{"compound": "amorphous HfO2 after 7.5 per nm² O-to-2 Cl replacements on the bare surface", "system": "recoil ejection of HfCl4 from the surface, collective kick of the HfCl4 unit (shared ligands in) along the surface normal, outward, 2 Hf–Cl and 1 Cl–Hf bonds to the surface, Hf at −1.39 Å relative to the highest atom, 1.19 nm² cell, 0 K, one 5.693 eV trajectory", "method": "r²SCAN molecular dynamics", "remark": "a learned potential made the glass", "HfCl4 kinetic energy perpendicular to the surface at 251.04 fs [eV]": 1.93, "HfCl4 kinetic energy perpendicular to the surface at 299.03 fs [eV]": 1.53, "HfCl4 kinetic energy perpendicular to the surface at 353.03 fs [eV]": 1.41, "HfCl4 kinetic energy perpendicular to the surface at 410.03 fs [eV]": 1.18, "HfCl4 kinetic energy perpendicular to the surface at 470.03 fs [eV]": 1.01, "HfCl4 kinetic energy perpendicular to the surface at 536.03 fs [eV]": 0.94}